Simulation summary

* K5CaCu5O6 [C2/m]: r2SCAN+U net moment 0.00 μB per atom
* Zn3MgO4 [P3m1]: r2SCAN net moment 0.00 μB per atom
* Cu2S [Pn-3m]: HSE06 net moment 0.00 μB per atom
* K2SbAsS4 [Pc]: r2SCAN net moment 0.00 μB per atom
* TiCrO3 [Cc]: r2SCAN+U net moment 0.40 μB per atom
* ReTa2B2 [P4/mbm]: r2SCAN net moment 0.00 μB per atom
* PdPtBe4 [F222]: r2SCAN net moment 0.00 μB per atom
* CuBSe2 [Pna21]: r2SCAN net moment 0.00 μB per atom
* scheelite-type CrYO4: LAK (remark: the magnetic order is undecided) net moment 0.00 μB per atom
* Ca8MgNiPtCd [Imm2]: r2SCAN net moment 0.00 μB per atom
* USr3O6 [P21/c]: r2SCAN+U net moment 0.00 μB per atom
* HfZr2C2 [R-3m]: r2SCAN net moment 0.00 μB per atom
* NiWB [P-62m]: r2SCAN net moment 0.00 μB per atom
* TaLaO4 [C2/c]: r2SCAN net moment 0.00 μB per atom
* NbZrAcO6 [P312]: PBE0 net moment 0.00 μB per atom
* Ta3CuCs4F22 [P-1]: r2SCAN+rVV10 net moment 0.00 μB per atom